Calculated properties

| crystal | system | method | remark | result |
|---|---|---|---|---|
| Al(NMe2)3 adsorbed on Ir(111), with a quarter layer of O in fcc hollows (2×2) | associative (non-dissociative) adsorption at 0.98 nm⁻² | r2SCAN+rVV10 | - | total Bader charge summed over the adsorbate atoms, net of nuclear charge 0.95 e; work function change upon adsorption -1.76 eV |
| benzene adsorbed on amorphous SiO2 with 4.1 OH per nm² | associative (non-dissociative) adsorption at 0.69 nm⁻² | r2SCAN+rVV10 | one small patch, and a learned potential made the glass; the surface is metastable, as it has a lower form | total Bader charge summed over the adsorbate atoms, net of nuclear charge 0.04 e; adsorption-induced vacuum level shift -0.01 eV |